Calculated properties

PBEsol on HSE06 geometries run on m-hafnia, Zr dopant on a Hf site, charge -1, spin 1/2, about C1 symmetry, nucleus: Hf with 7 O at 2.06 to 2.25 Å, 3.41 Å from the atom with the most spin (remark: hardly checked against measurements for such a metal; the orbital term is left out, and may be large; the isotropic part lacks core polarization) finished: A_iso(¹⁷⁷Hf) = 12.4 MHz, ¹⁷⁷Hf dipolar HFC A_dip (A∥ = A_iso + 2A_dip) = -0.99 MHz